DFT-r2SCAN predicts that a (102)-oriented Nb₅Os₂W surface (P4̄m2) has a specific surface energy of 3.03 J/m^2.
DFT-r2SCAN predicts that a (114)-oriented Fe₅Ga₂Si surface (I4/mmm) has a specific surface energy of 1.51 J/m^2.
r2SCAN+rVV10 predicts that a (012)-oriented Al₂In₂NiPd₇ surface (Pm) (no spin) has a specific surface energy of 1.76 J/m^2.
r2SCAN+rVV10 gives a (112̄)-oriented AcSe₂ surface (P2₁/c) a specific surface energy of 0.76 J/m^2.